Relaxed structures from a DFT study of these cases:
- an O vacancy with added 2 H near the interface of monoclinic HfO2(001) on amorphous SiO2
- an O vacancy near the interface of monoclinic HfO2(001) on amorphous SiO2

They can include metastable forms and reference structures, such as a clean host or a free molecule. Learned potentials proposed many of the starting structures, and made any amorphous part.

A periodic cell (H2Hf50O177Si39, charge +1, net moment 1 μB), relaxed in r2SCAN:
268
Lattice="11.4649 0 0 0.1224 11.5557 0 0 0 26.6217" pbc="T T T"
O 0.516 4.088 0.028
O 10.473 1.841 0.067
O 2.883 8.653 0.067
O 7.937 8.874 0.115
O 3.437 11.324 0.077
O 1.189 6.731 0.208
O 6.102 4.172 0.27
O 2.762 2.301 0.492
O 0.589 9.31 0.495
O 7.446 0.27 0.609
O 9.65 5.295 0.558
O 5.484 7.021 0.732
Hf 5.67 11.426 0.658
Hf 3.57 6.796 0.901
Hf 9.992 9.037 0.956
Hf 0.761 2.255 1.187
Hf 7.717 4.527 1.196
Hf 9.113 0.818 1.375
Hf 4.694 3.207 1.354
Hf 2.4 10.113 1.524
Hf 0.13 5.601 1.568
O 1.175 0.33 1.748
O 3.589 4.927 1.729
Hf 6.829 8.016 1.669
O 8.282 2.722 1.77
O 5.844 9.75 1.871
O 10.63 7.379 1.991
O 5.466 1.478 2.348
O 10.121 10.721 2.378
O 0.909 3.792 2.521
O 7.749 6.19 2.45
O 3.287 8.377 2.547
O 10.802 1.781 2.714
O 8.613 8.699 2.726
O 6.281 4.064 2.794
O 1.657 6.3 2.829
O 3.848 10.997 2.759
O 3.541 2.887 3.216
O 8.145 0.6 3.279
O 10.351 5.164 3.253
O 1.247 9.769 3.26
O 5.888 7.614 3.486
Hf 0.212 0.034 3.62
Hf 7.138 2.337 3.652
Hf 2.62 4.655 3.671
Hf 9.503 7.005 3.699
Hf 4.833 9.383 3.72
Hf 3.975 1.085 3.999
Hf 10.858 3.386 4.126
Hf 6.325 5.722 4.147
Hf 1.772 7.964 4.104
Hf 8.668 10.338 4.077
O 1.932 0.836 4.38
O 6.653 10.07 4.441
O 8.847 3.105 4.463
O 4.321 5.437 4.457
O 11.225 7.623 4.549
O 5.869 1.352 5.02
O 10.548 10.597 5.029
O 1.31 3.681 5.082
O 8.225 5.969 5.108
O 3.65 8.289 5.144
O 11.145 1.515 5.314
O 4.37 10.768 5.327
O 6.591 3.824 5.361
O 2.062 6.123 5.407
O 8.953 8.426 5.395
O 3.595 2.083 5.891
O 1.367 9.006 5.917
O 8.284 11.313 5.934
O 10.502 4.388 5.972
O 5.968 6.629 6.049
Hf 1.593 1.792 6.245
Hf 8.477 4.106 6.313
Hf 3.937 6.401 6.343
Hf 10.858 8.665 6.331
Hf 6.281 11 6.269
Hf 9.903 0.48 6.665
Hf 5.316 2.791 6.683
Hf 3.111 9.707 6.708
Hf 0.771 5.117 6.755
Hf 7.706 7.383 6.784
O 2.115 11.491 7.004
O 8.908 2.262 7.059
O 4.363 4.573 7.117
O 6.719 9.161 7.093
O 11.263 6.88 7.189
O 6.221 1.097 7.647
O 10.871 10.339 7.637
O 1.654 3.4 7.696
O 4.013 8.008 7.749
O 8.579 5.69 7.77
O 0.096 1.351 7.93
O 4.792 10.572 7.915
O 6.992 3.69 7.976
O 2.459 5.969 8.014
O 9.352 8.24 8.11
O 8.858 0.187 8.529
O 4.299 2.489 8.538
O 2.027 9.375 8.487
O 11.214 4.794 8.647
O 6.665 7.081 8.696
Hf 1.099 11.175 8.834
Hf 7.9 1.969 8.879
Hf 3.324 4.257 8.944
Hf 5.674 8.858 8.929
Hf 10.23 6.542 9.075
Hf 4.764 0.651 9.255
Hf 0.176 2.946 9.329
Hf 9.352 9.957 9.3
Hf 7.063 5.235 9.415
Hf 2.536 7.603 9.375
O 2.734 0.342 9.59
O 9.624 2.699 9.689
O 7.394 9.614 9.699
O 0.541 7.247 9.789
O 5.044 4.965 9.872
O 11.262 10.151 10.199
O 6.639 0.892 10.256
O 2.048 3.232 10.294
O 8.896 5.444 10.409
O 4.443 7.782 10.389
O 7.311 3.356 10.535
O 5.133 10.295 10.508
O 0.46 1.024 10.551
O 2.754 5.691 10.652
O 9.781 7.772 10.958
O 2.148 8.889 11.039
O 4.376 1.629 11.073
O 8.976 10.926 11.141
O 11.286 3.873 11.274
Hf 2.383 1.282 11.412
Hf 9.252 3.682 11.549
Hf 0.218 8.416 11.545
Hf 4.625 5.998 11.637
O 6.647 6.131 11.565
Hf 7.049 10.504 11.612
Hf 6.205 2.228 11.844
Hf 10.741 11.514 11.841
Hf 3.841 9.567 11.904
H 9.539 1.677 11.954
Hf 1.553 4.588 12.048
Hf 8.316 6.996 12.316
O 7.435 8.746 12.306
O 2.833 11.178 12.319
O 5.02 3.9 12.552
O 1.181 6.988 12.698
O 10.971 9.792 12.736
O 2.564 2.887 12.808
O 7.22 0.698 12.891
O 7.841 3.023 12.996
O 9.61 5.196 13.02
O 3.838 7.797 12.965
O 5.394 10.56 13.085
O 3.17 5.497 13.239
O 0.376 0.778 13.343
O 4.819 1.632 13.623
Si 4.001 3.097 13.562
Si 2.557 6.972 13.598
Si 8.419 1.633 13.738
H 10.95 2.246 13.816
O 0.619 4.642 13.812
O 10.183 2.864 13.878
Si 10.545 4.492 14.186
Si 5.016 0.087 14.27
O 8.271 7.003 14.302
O 1.486 9.909 14.358
Si 0.691 11.345 14.615
O 3.83 11.166 15.038
O 3.765 3.517 15.059
O 2.264 7.481 15.102
O 8.066 1.802 15.341
O 10.699 11.015 15.253
O 6.107 0.213 15.429
Si 1.587 8.865 15.617
O 10.264 4.723 15.742
O 8.972 9.076 15.71
O 1.446 0.487 15.806
Si 8.334 7.583 15.793
O 11.543 8.657 16.139
Si 10.332 9.754 16.206
Si 6.793 1.409 16.279
Si 2.874 11.213 16.33
O 5.827 2.713 16.472
Si 4.469 3.607 16.507
O 6.872 7.684 16.459
O 4.677 5.188 16.738
O 2.48 9.673 16.713
O 9.191 6.719 16.881
Si 10.281 5.562 17.133
O 0.27 6.215 17.419
O 3.433 0.417 17.565
O 3.389 3.058 17.567
O 7.134 0.809 17.738
O 4.655 7.724 17.674
O 10.191 10.284 17.697
Si 6.187 8.272 17.793
O 6.446 9.857 17.821
Si 4.252 6.173 17.958
O 2.694 6.083 18.289
Si 3.032 1.742 18.424
O 9.981 4.625 18.441
Si 6.99 11.089 18.726
O 1.462 1.675 18.766
Si 1.185 6.345 18.751
O 5.125 5.623 19.202
O 6.748 7.688 19.213
Si 9.987 10.656 19.24
O 1.062 7.797 19.434
O 10.666 0.461 19.539
O 8.391 10.786 19.493
O 3.948 1.778 19.737
O 0.675 5.239 19.813
O 5.819 11.333 19.807
Si 10.757 4.397 19.878
Si 0.379 1.472 19.96
Si 6.233 6.413 20.067
O 11.109 2.871 20.204
O 10.645 9.497 20.157
O 7.481 5.46 20.389
Si 0.658 8.921 20.502
O 1.8 10.089 20.454
Si 4.791 0.778 20.683
O 9.869 4.887 21.136
O 1.183 0.951 21.281
O 5.869 1.671 21.488
O 5.492 6.791 21.471
Si 2.201 11.18 21.606
O 3.796 11.524 21.564
Si 8.362 5.003 21.664
O 5.239 4.165 21.957
O 0.601 8.383 22.037
O 7.762 3.566 22.19
Si 6.255 2.966 22.357
Si 5.033 5.667 22.543
O 8.285 6.162 22.815
O 1.74 10.525 23.036
O 3.529 5.799 23.055
Si 0.753 9.257 23.392
O 6.032 2.453 23.887
O 5.955 5.792 23.875
O 10.78 9.763 23.919
Si 7.335 6.57 24.075
O 10.138 0.669 24.286
O 1.659 4.742 24.34
O 7.062 8.136 24.311
O 11.24 2.972 24.384
Si 3.19 5.179 24.522
O 8.284 10.377 24.466
O 3.507 1.41 24.565
O 1.321 8.333 24.587
O 10.631 5.469 24.753
Si 9.817 10.733 24.762
Si 4.775 2.422 24.874
O 4.081 3.871 24.904
Si 0.296 4.359 25.039
Si 11.08 1.596 25.169
Si 7.264 9.419 25.292
O 8.071 6.003 25.425
O 1.109 1.058 25.656
O 3.463 6.227 25.669
O 5.939 10.223 25.703
Si 9.65 6.2 25.801
Si 2.74 1.088 25.957
O 10.112 7.71 26.004
Si 1.383 8.208 26.184
O 5.189 1.832 26.351
O 9.978 10.759 26.384

A periodic cell (H2Hf50O177Si39, charge +1, net moment 1 μB), relaxed in r2SCAN:
268
Lattice="11.4649 0 0 0.1224 11.5557 0 0 0 26.6217" pbc="T T T"
O 0.524 4.099 0.045
O 10.488 1.851 0.092
O 2.878 8.665 0.088
O 7.937 8.86 0.104
O 3.447 11.343 0.084
O 1.173 6.752 0.211
O 6.148 4.185 0.294
O 2.781 2.319 0.509
O 9.649 5.318 0.532
O 0.588 9.336 0.514
O 7.449 0.271 0.625
Hf 5.676 11.422 0.68
O 5.462 7.035 0.751
Hf 3.551 6.807 0.95
Hf 9.995 9.042 0.969
Hf 0.779 2.262 1.207
Hf 7.758 4.518 1.229
Hf 9.123 0.811 1.393
Hf 4.729 3.215 1.379
Hf 2.412 10.127 1.541
Hf 0.138 5.608 1.577
Hf 6.83 8.012 1.668
O 1.193 0.34 1.766
O 8.306 2.713 1.797
O 3.618 4.924 1.75
O 5.865 9.753 1.891
O 10.637 7.381 1.998
O 5.484 1.478 2.369
O 10.138 10.72 2.398
O 0.924 3.801 2.536
O 7.758 6.193 2.457
O 3.301 8.388 2.566
O 10.819 1.781 2.73
O 8.62 8.701 2.717
O 6.303 4.055 2.818
O 1.689 6.307 2.817
O 3.87 11 2.769
O 3.556 2.884 3.23
O 10.346 5.154 3.239
O 8.154 0.592 3.29
O 1.26 9.771 3.271
O 5.899 7.61 3.493
Hf 0.225 0.036 3.638
Hf 7.155 2.328 3.677
Hf 2.638 4.652 3.683
Hf 9.509 7.005 3.701
Hf 4.851 9.382 3.739
Hf 3.993 1.085 4.019
Hf 10.873 3.386 4.139
Hf 1.79 7.967 4.119
Hf 8.68 10.331 4.088
Hf 6.335 5.72 4.161
O 1.952 0.824 4.399
O 8.866 3.092 4.484
O 4.338 5.425 4.474
O 6.668 10.062 4.459
O 11.242 7.607 4.553
O 5.886 1.345 5.042
O 10.564 10.583 5.043
O 1.327 3.673 5.094
O 8.236 5.962 5.112
O 3.667 8.282 5.159
O 11.162 1.503 5.324
O 4.388 10.759 5.348
O 6.612 3.817 5.388
O 2.083 6.119 5.408
O 8.961 8.421 5.367
O 3.615 2.083 5.904
O 1.386 9.015 5.92
O 8.301 11.312 5.939
O 10.519 4.406 5.963
O 5.976 6.634 6.05
Hf 1.611 1.778 6.261
Hf 8.498 4.092 6.33
Hf 10.868 8.678 6.319
Hf 6.3 10.996 6.29
Hf 3.95 6.398 6.365
Hf 9.923 0.46 6.691
Hf 5.335 2.782 6.709
Hf 3.13 9.692 6.734
Hf 0.8 5.104 6.757
Hf 7.72 7.38 6.775
O 2.162 11.489 7.034
O 8.941 2.25 7.081
O 4.391 4.571 7.137
O 6.743 9.162 7.115
O 11.341 6.905 7.203
O 10.908 10.327 7.645
O 6.24 1.085 7.67
O 1.685 3.398 7.703
O 8.601 5.692 7.761
O 4.029 8 7.768
O 0.124 1.345 7.929
O 4.813 10.563 7.944
O 7.033 3.67 8.008
O 2.472 5.966 8.037
O 9.377 8.248 8.024
O 8.862 0.139 8.539
O 2.037 9.352 8.517
O 4.313 2.47 8.555
O 11.208 4.778 8.605
O 6.676 7.063 8.681
Hf 7.929 1.925 8.89
Hf 5.686 8.843 8.937
Hf 1.126 11.172 8.853
Hf 3.355 4.253 8.963
Hf 10.281 6.567 9.015
Hf 4.769 0.639 9.291
Hf 0.215 2.955 9.33
Hf 9.399 9.888 9.338
Hf 7.118 5.243 9.422
Hf 2.516 7.596 9.438
O 2.763 0.301 9.658
O 9.658 2.624 9.718
O 7.426 9.528 9.763
O 5.112 4.929 9.874
O 0.549 7.173 9.915
O 11.281 10.191 10.198
O 6.656 0.873 10.283
O 2.073 3.221 10.302
O 8.976 5.526 10.401
O 4.447 7.769 10.398
O 0.509 1.054 10.518
O 5.173 10.259 10.537
O 7.363 3.351 10.592
O 2.841 5.652 10.64
O 9.728 7.988 10.71
O 4.401 1.643 11.103
O 2.123 8.88 11.118
O 11.301 3.956 11.221
O 8.974 10.985 11.163
Hf 2.375 1.265 11.485
Hf 9.286 3.631 11.539
O 6.732 6.161 11.515
Hf 4.728 5.978 11.616
Hf 7.093 10.405 11.649
Hf 0.171 8.312 11.723
Hf 10.661 0.012 11.769
Hf 6.228 2.175 11.85
Hf 3.857 9.524 11.911
Hf 1.595 4.624 12.03
Hf 8.539 7.017 12.137
O 7.613 8.714 12.436
O 2.985 11.194 12.368
O 5.136 3.844 12.587
O 1.468 6.913 12.612
O 11.011 9.873 12.711
O 2.601 2.918 12.822
O 7.185 0.582 12.979
O 8.002 2.84 13.029
O 9.293 5.041 13.041
O 4.023 7.765 13.002
O 5.45 10.472 13.119
O 0.558 0.698 13.199
O 10.456 7.127 13.191
O 3.33 5.431 13.26
Si 4.048 3.085 13.564
O 0.446 4.797 13.638
Si 2.75 6.92 13.601
H 9.597 0.838 13.711
O 4.822 1.58 13.651
Si 8.28 1.463 13.851
Si 10.573 5.616 13.909
Si 5.027 0.018 14.277
O 1.566 9.811 14.273
O 7.947 6.772 14.46
Si 0.773 11.27 14.479
H 7.785 5.83 14.597
O 3.818 3.503 15.066
O 2.351 7.417 15.092
O 3.879 11.015 15.058
O 10.781 10.952 15.167
O 8.041 1.73 15.437
O 8.99 8.96 15.437
O 6.078 0.195 15.486
O 10.306 5.399 15.502
Si 1.615 8.793 15.553
O 1.491 0.427 15.693
Si 8.181 7.637 15.874
O 11.539 8.565 15.976
Si 10.334 9.659 16.026
Si 2.869 11.147 16.297
Si 6.741 1.372 16.368
O 6.723 7.907 16.444
O 5.835 2.712 16.535
Si 4.469 3.593 16.529
O 2.41 9.627 16.704
O 4.702 5.172 16.774
O 8.951 6.817 17.041
Si 10.211 5.786 17.077
O 3.408 0.376 17.53
O 10.031 10.1 17.531
O 3.364 3.033 17.552
O 0.101 6.505 17.563
O 4.511 7.72 17.658
O 7.072 0.799 17.835
Si 6.003 8.345 17.822
Si 4.146 6.158 17.943
O 6.221 9.927 17.904
O 2.57 5.992 18.131
O 9.964 4.605 18.188
Si 3.002 1.702 18.383
O 1.428 1.641 18.695
Si 1.142 6.318 18.783
Si 6.929 11.069 18.811
Si 9.957 10.498 19.088
O 6.609 7.709 19.191
O 10.668 0.298 19.335
O 4.939 5.675 19.263
O 8.373 10.654 19.435
O 1.234 7.664 19.647
O 3.923 1.734 19.691
Si 10.654 4.313 19.669
O 0.615 5.088 19.688
Si 0.281 1.395 19.816
O 10.905 2.756 19.959
O 10.664 9.339 19.972
O 5.843 11.329 19.969
Si 6.109 6.441 20.067
O 7.357 5.468 20.314
Si 0.656 8.873 20.524
O 1.75 10.081 20.465
Si 4.726 0.794 20.726
O 9.762 4.848 20.907
O 1.041 0.944 21.191
O 5.753 1.729 21.533
Si 8.299 5.008 21.547
O 5.447 6.847 21.495
O 3.564 0.022 21.579
Si 2.097 11.215 21.591
O 5.204 4.223 21.99
O 7.721 3.582 22.117
O 0.501 8.432 22.076
Si 6.215 3.013 22.372
Si 5.017 5.723 22.582
O 8.277 6.175 22.696
O 1.636 10.594 23.033
O 3.524 5.854 23.115
Si 0.691 9.303 23.425
O 6.062 2.503 23.91
O 5.984 5.849 23.872
Si 7.385 6.61 24
O 10.718 9.773 23.966
O 7.122 8.18 24.25
O 10.141 0.693 24.312
O 11.22 2.995 24.406
O 1.697 4.685 24.358
O 8.247 10.452 24.504
O 3.534 1.448 24.584
Si 3.203 5.189 24.567
O 1.315 8.394 24.602
O 10.699 5.516 24.751
Si 9.784 10.775 24.801
Si 4.807 2.451 24.905
O 4.132 3.908 24.941
Si 0.317 4.368 25.055
Si 11.088 1.618 25.193
O 8.136 6.037 25.325
Si 7.26 9.428 25.292
O 1.126 1.09 25.663
O 3.438 6.238 25.716
O 5.923 10.202 25.725
Si 9.683 6.23 25.78
Si 2.759 1.113 25.971
O 10.138 7.739 26.009
Si 1.376 8.233 26.199
O 5.217 1.846 26.374
O 9.962 10.787 26.42

A periodic cell (H2Hf50O177Si39, charge -1, net moment 1 μB), relaxed in r2SCAN:
268
Lattice="11.4649 0 0 0.1224 11.5557 0 0 0 26.6217" pbc="T T T"
O 0.533 4.083 0.042
O 10.496 1.835 0.091
O 2.879 8.65 0.085
O 7.938 8.84 0.105
O 3.455 11.326 0.076
O 1.177 6.731 0.203
O 6.16 4.173 0.29
O 2.782 2.302 0.503
O 9.643 5.297 0.519
O 0.586 9.313 0.512
O 7.451 0.248 0.625
Hf 5.674 11.408 0.7
O 5.457 7.016 0.753
Hf 3.546 6.786 0.956
Hf 9.994 9.018 0.978
Hf 0.782 2.236 1.214
Hf 7.764 4.492 1.239
Hf 9.127 0.787 1.4
Hf 4.737 3.199 1.382
Hf 2.413 10.105 1.547
Hf 0.139 5.585 1.582
O 3.618 4.9 1.734
Hf 6.829 7.985 1.678
O 1.196 0.317 1.76
O 8.313 2.685 1.79
O 5.865 9.727 1.881
O 10.636 7.356 1.992
O 5.483 1.449 2.35
O 10.14 10.689 2.394
O 0.923 3.775 2.532
O 7.758 6.166 2.457
O 3.301 8.36 2.558
O 10.82 1.752 2.725
O 8.622 8.672 2.717
O 6.303 4.022 2.813
O 1.692 6.279 2.807
O 3.878 10.975 2.753
O 3.563 2.863 3.221
O 10.344 5.125 3.227
O 8.161 0.566 3.288
O 1.265 9.747 3.27
O 5.902 7.586 3.494
Hf 0.222 0.012 3.652
Hf 7.16 2.303 3.688
Hf 2.633 4.626 3.695
Hf 9.507 6.978 3.715
Hf 4.849 9.357 3.746
Hf 3.99 1.06 4.023
Hf 1.788 7.939 4.132
Hf 8.679 10.302 4.103
Hf 10.873 3.358 4.152
Hf 6.333 5.69 4.176
O 1.951 0.799 4.384
O 6.665 10.043 4.439
O 8.868 3.064 4.477
O 4.335 5.398 4.459
O 11.243 7.568 4.551
O 5.885 1.32 5.021
O 10.568 10.558 5.04
O 1.33 3.645 5.084
O 8.24 5.935 5.109
O 3.667 8.257 5.151
O 11.163 1.476 5.317
O 4.383 10.735 5.333
O 6.619 3.788 5.379
O 2.083 6.09 5.402
O 8.966 8.391 5.365
O 3.613 2.047 5.89
O 1.382 8.972 5.92
O 8.297 11.271 5.936
O 10.517 4.378 5.955
O 5.973 6.585 6.047
Hf 1.607 1.744 6.274
Hf 10.865 8.629 6.346
Hf 6.291 10.957 6.299
Hf 8.496 4.057 6.352
Hf 3.943 6.361 6.38
Hf 9.919 0.421 6.713
Hf 5.336 2.75 6.714
Hf 3.126 9.659 6.748
Hf 0.794 5.075 6.785
Hf 7.717 7.341 6.796
O 2.149 11.447 7.014
O 8.946 2.215 7.07
O 4.386 4.536 7.12
O 6.714 9.109 7.07
O 11.34 6.871 7.22
O 6.232 1.047 7.639
O 10.905 10.275 7.646
O 1.677 3.355 7.687
O 8.603 5.649 7.762
O 4.023 7.958 7.754
O 0.12 1.299 7.915
O 4.804 10.524 7.92
O 7.033 3.628 8.003
O 2.471 5.92 8.038
O 9.367 8.202 8.028
O 8.872 0.099 8.534
O 4.306 2.439 8.523
O 2.04 9.314 8.521
O 11.197 4.731 8.595
O 6.687 7.029 8.678
Hf 7.924 1.888 8.91
Hf 5.672 8.8 8.935
Hf 1.117 11.136 8.869
Hf 3.36 4.218 8.977
Hf 10.254 6.522 9.077
Hf 4.756 0.616 9.293
Hf 0.202 2.912 9.343
Hf 9.392 9.833 9.368
Hf 7.132 5.201 9.464
Hf 2.515 7.561 9.48
O 2.744 0.283 9.621
O 9.661 2.541 9.728
O 7.408 9.54 9.675
O 5.118 4.881 9.86
O 0.555 7.082 9.932
O 6.642 0.867 10.232
O 11.284 10.148 10.208
O 2.065 3.186 10.275
O 8.997 5.428 10.4
O 4.458 7.744 10.38
O 0.495 0.998 10.509
O 5.145 10.236 10.505
O 7.384 3.309 10.592
O 2.863 5.609 10.651
O 9.732 7.939 10.717
O 4.368 1.628 11.06
O 2.117 8.789 11.14
O 11.293 3.913 11.196
O 8.96 10.967 11.176
Hf 2.365 1.215 11.494
O 6.734 6.096 11.505
Hf 9.27 3.556 11.567
Hf 7.03 10.391 11.595
Hf 4.737 5.883 11.659
Hf 0.15 8.215 11.745
Hf 10.787 11.479 11.795
Hf 6.195 2.137 11.895
Hf 3.902 9.445 11.938
Hf 1.572 4.577 12.027
H 9.995 1.811 12.171
Hf 8.45 6.982 12.346
O 7.577 8.702 12.337
O 3.031 11.133 12.299
O 5.098 3.874 12.566
O 1.478 6.83 12.631
O 11.032 9.794 12.739
O 2.58 2.886 12.793
O 6.692 0.445 12.857
O 7.921 2.705 13.047
O 4.046 7.61 12.958
O 0.66 0.644 13.134
O 9.316 4.909 13.064
O 10.503 7.011 13.166
O 5.416 10.189 13.16
O 3.296 5.325 13.302
O 4.824 1.655 13.616
Si 4.011 3.104 13.563
O 0.454 4.699 13.64
Si 2.761 6.831 13.611
Si 10.573 5.514 13.917
H 9.054 0.596 13.96
Si 5.412 0.059 14.074
O 1.708 9.797 14.224
Si 8.842 2.042 14.265
O 8.083 6.899 14.341
Si 0.949 11.274 14.445
O 4.256 11.184 15.04
O 3.717 3.458 15.077
O 2.423 7.4 15.091
O 10.979 10.995 15.182
O 6.436 0.331 15.344
O 10.381 5.319 15.52
Si 1.799 8.835 15.544
O 9.177 9.003 15.502
O 1.748 0.448 15.575
O 8.145 2.2 15.746
Si 8.282 7.651 15.733
O 0.29 8.679 16.096
Si 10.5 9.723 16.065
Si 3.166 11.209 16.175
Si 6.818 1.494 16.38
O 6.842 7.985 16.371
Si 4.383 3.575 16.524
O 5.718 2.677 16.584
O 2.717 9.677 16.583
O 4.641 5.157 16.728
O 8.986 6.821 16.972
Si 10.217 5.784 17.055
O 3.526 0.421 17.512
O 0.109 6.514 17.546
O 3.278 3.071 17.591
O 4.597 7.709 17.572
O 10.19 10.243 17.553
Si 6.086 8.353 17.73
O 7.066 0.844 17.848
Si 4.172 6.177 17.89
O 6.216 9.945 17.874
O 2.598 6.077 18.141
O 9.989 4.628 18.211
Si 3.012 1.688 18.373
O 1.443 1.521 18.703
Si 1.153 6.378 18.759
Si 6.926 11.089 18.768
O 6.653 7.716 19.134
Si 9.969 10.552 19.107
O 4.977 5.682 19.205
O 8.371 10.65 19.389
O 10.62 0.359 19.489
O 1.231 7.736 19.611
O 3.911 1.744 19.705
Si 10.699 4.359 19.673
O 0.637 5.173 19.709
Si 0.315 1.411 19.86
O 11.019 2.818 19.977
Si 6.137 6.459 20.008
O 10.653 9.38 20.002
O 5.852 11.329 19.955
O 7.378 5.481 20.296
Si 0.654 8.916 20.518
O 1.745 10.128 20.476
Si 4.742 0.796 20.707
O 9.784 4.85 20.92
O 1.085 0.988 21.245
O 5.454 6.845 21.443
O 5.776 1.732 21.515
Si 8.313 5.023 21.53
O 3.597 0.021 21.591
Si 2.124 11.239 21.612
O 5.199 4.221 21.965
O 7.721 3.604 22.115
O 0.525 8.446 22.069
Si 6.217 3.021 22.354
Si 5.023 5.731 22.538
O 8.292 6.197 22.675
O 1.666 10.596 23.05
O 3.536 5.86 23.097
Si 0.713 9.306 23.424
O 5.995 5.855 23.828
O 6.059 2.506 23.893
Si 7.393 6.615 23.978
O 10.736 9.776 23.962
O 7.12 8.179 24.247
O 10.141 0.687 24.317
O 11.245 2.98 24.404
O 1.707 4.692 24.351
O 8.259 10.435 24.506
O 3.535 1.445 24.578
Si 3.217 5.196 24.553
O 1.321 8.384 24.599
O 10.705 5.496 24.747
Si 9.794 10.763 24.805
Si 4.81 2.448 24.897
O 4.138 3.908 24.922
Si 0.333 4.358 25.055
Si 11.099 1.605 25.195
O 8.142 6.026 25.296
Si 7.263 9.421 25.299
O 1.133 1.063 25.654
O 3.45 6.241 25.703
O 5.928 10.198 25.722
Si 9.684 6.213 25.771
Si 2.766 1.097 25.968
O 10.138 7.722 26
Si 1.379 8.216 26.199
O 5.222 1.841 26.362
O 9.97 10.768 26.42
